crystal & symmetry & functional & remark & ΔH$_{mix}$ relative to Sc$_{2}$O$_{3}$ (Pnma) and In$_{2}$O$_{3}$ (Pnma) [meV per atom] \\
\hline
orthorhombic In$_{3}$O$_{6}$Sc & Pmn2$_{1}$ & hybrid DFT (HSE06) & doubtful: it includes the strain energy of another functional's geometry & -0.255 \\
orthorhombic InO$_{3}$Sc & Pmn2$_{1}$ & MACE-MPA-0 (machine-learned potential) & doubtful: the cell and its end members may not have kept one structure & 23.72 \\